| Crystal | Space group | Theory | Strongest infrared line wavenumber [1/cm] | Integrated IR intensity (strongest peak) [km/mol] | Combined IR intensity of all vibrational modes [km/mol] | Frequency of the highest polar LO mode [1/cm] |
|---|---|---|---|---|---|---|
| YCuO₃ | Pbcm, #57 | r2SCAN meta-GGA | 613 | 937 | 2975 | 711 |
| MgAs₄ | P4₁2₁2, #92 | r2SCAN meta-GGA | 251 | 177 | 801 | 300 |
| MgAl2Se4 | R-3m | r2SCAN+rVV10 and r2SCAN | 284 | 1363 | 2328 | 481 |
| K₂YF₅ | Pnma, #62 | r2SCAN meta-GGA | 364 | 298 | 1700 | 465 |